With rev-vdW-DF2, we obtain for a thin film exposing the (010) face of Nb2C (thickness ≈ 8 Å) a work function of 3.63 eV. With r2SCAN+D4, we obtain for the (11-20) facet of Ga4BP4Sb in #160 (thickness t = 5.7 Å) a work function of 4.73 eV. Calculations on a thin film exposing the (11-20) face of Mg2InN (film thickness ~8 Å, plane indexed on the ordered lattice, Tl replacing the outermost In atoms) with r²SCAN yield a work function of 3.63 eV. Calculations on the (1 0 0) facet of Pd7BiTe2 in #139 (thickness t = 8.7 Å) with GGA-PBEsol yield a work function of 4.54 eV. With GGA-PBEsol, we obtain for the (0 1 0) facet of MnFe4Ni in #38 (thickness t = 4.2 Å) (remark: doubtful) a work function of 4.10 eV. Calculations on the (1 1 0) facet of PtPd4 in #87 (thickness t = 4.3 Å) with GGA-PBEsol yield a work function of 4.92 eV. With r²SCAN, we obtain for the (1 0 0) facet of Fe7Ni3 in #12 (thickness t = 18.8 Å) a work function of 4.24 eV. Calculations on the (0001) surface of FeCu2Al4 in R-3m (13.2 Å film) with WC yield a work function of 4.30 eV. With GGA-PBEsol, we obtain for the (1 1 0) facet of Mg3ZrAu2 in #26 (thickness t = 8.1 Å) a work function of 3.71 eV. Calculations on the (110) surface of Y4ScAg5 in P4/mmm (7.4 Å film) with r²SCAN yield a work function of 3.30 eV. With GGA-PBEsol, we obtain for the (10-10) facet of BaCoO2 in #152 (thickness t = 16.4 Å) a work function of 3.08 eV. Calculations on the (100) surface of V3C in Pmmn (8.3 Å film) with r2SCAN+D3(BJ) yield a work function of 4.43 eV.